Calculated properties

p(2×2)-reconstructed Si(100) (initially bare, buckled dimers) after an uptake of 10.2 Cl atoms nm⁻², one impact of a neutral 25 eV Ar atom, incident along the normal, on a line that passes 1.95 Å from Cl 1.1 Å below the top and 1.75 Å from Si 4.3 Å below the top, slab at 0 K, at the moment of the greatest force on the projectile by PBEsol on r²SCAN geometries (remark: not checked against measurements; one trajectory, not a mean) => PE vs. resting slab + distant projectile 12.47 eV
clean W(100) surface, one impact of a neutral 15 eV He atom, incident along the normal, on a line that passes 0.90 Å from W at the top and 1.31 Å from W 1.5 Å below the top, slab at 0 K, at the moment of the greatest force on the projectile by r²SCAN+rVV10 on r²SCAN geometries (remark: not checked against measurements; one trajectory, not a mean) => PE vs. resting slab + distant projectile 8.88 eV